Calculated properties

crystal  space group  system  functional  remark  result
Mo2N(001) slab (β phase, Mo/N termination) with CH2C(CH2)NH2 adsorbed  -  -  rev-vdW-DF2  the program warned about an electronic state  shortest bond from adsorbate C to surface Mo 2.28 Å; shortest bond from adsorbate N to surface Mo 2.21 Å; longest C-C bond length within the adsorbate 1.47 Å; C-N bond length within the adsorbate 1.45 Å
amorphous TiO2 with 4.1 OH per nm²  -  reaction Ru(tmm)(CO)3 → Ru(tmm)(CO)2* + CO (Ru(tmm)(CO)3 = tricarbonyl(trimethylenemethane)ruthenium) at a full inhibitor layer of aniline (bound by aniline + OH* → C6H6N* + H2O; 2.7 per nm²), 1.46 nm² cell  r2SCAN+rVV10  not checked against measurements; from a constrained structure, not a true saddle; one patch of a glass that a learned potential made  transition-state energy (relative to the separated reactants) 0.78 eV; activation barrier (from the adsorbed state) 1.70 eV; shift of the transition-state energy by the inhibitor (inhibited less uninhibited surface, each at its best site) -0.20 eV
a-SiCN:H with 39 at.% H (modeled as Si36N22C28H54)  -  reaction Si-CH3 + HCl → Si-Cl + CH4 of one molecule with one Si-CH3 bond, at one 1.87 Å bond picked for a low transition state and for a low product, with the attacked Si bonded to 2 N and 2 C, and the leaving C to 3 H and 1 Si at angles of 110°, 111° and 113° to the bond, in the product  r2SCAN+rVV10  the glass is a bond-switching model  Bader charge of the attacked Si 2.96 e; Bader charge of the molecule's Cl -0.79 e
β-Si3N4  P6_3/m, hexagonal  carbon-on-silicon substitution, charge -1, spin 1/2, about C1 symmetry, nucleus: Si with 4 N at 1.73 to 1.75 Å, 2.71 Å from the atom with the most spin  HSE06  this charge is never the stable one  net spin on the atom (in its Voronoi cell) 0.017 electrons; net s spin on the atom (in its PAW sphere) 0.003 electrons; net p spin on the atom (in its PAW sphere) 0.005 electrons; net d spin on the atom (in its PAW sphere) 0.003 electrons
monoclinic HfO2  P21/c  F on O's site next to interstitial H, on the O site with 3 Hf neighbours at a mean 2.08 Å, net spin 1 μB at charge -1 and 0 μB at charge -2, in a metastable form at charge -2  HISS  one charge is never the lowest (negative U); this method missed its lab check  transition level above valence band (-1/-2) 6.53 eV; transition level below conduction band (-1/-2) 0.05 eV
Ru–CH2CHCCH2 bond cleavage in adsorbed Ru(CH2CHCCH2), giving Ru* + CH2CHCCH2*, on Ru(10-15)  -  -  harmonic transition-state theory on rev-vdW-DF2  this method missed its lab check on barriers  log10 of the forward rate constant in s⁻¹ (200 °C) 3.8; log10 of the forward rate constant in s⁻¹ (300 °C) 5.4; log10 of the forward rate constant in s⁻¹ (400 °C) 6.6; log10 of the backward rate constant in s⁻¹ (300 °C, per site at unit coverages) 5.3
cubic SiC  F-43m, cubic  substitutional P on the C site at the (111) extrinsic stacking fault, charge state +1  PBEsol on r2SCAN geometries  not checked against measurements  segregation energy (on the site nearest the fault plane, negative if bound, from the side of the polar fault on which the guest's energy is lower) 0.080 eV; segregation energy (on the lowest site near the fault, negative if bound, from the side of the polar fault on which the guest's energy is lower) 0.034 eV
orthorhombic NiSi  Pnma, orthorhombic  Cl bound to the Ni vacancy  PBEsol on rescaled r2SCAN geometries  not checked against measurements; the small cell strains the interstitial, raising its energy  log10 of the vacancies per host atom needed to trap half of the Cl (100 °C) -27.8; log10 of the vacancies per host atom needed to trap half of the Cl (400 °C) -15.6; log10 of the vacancies per host atom needed to trap half of the Cl (800 °C) -9.9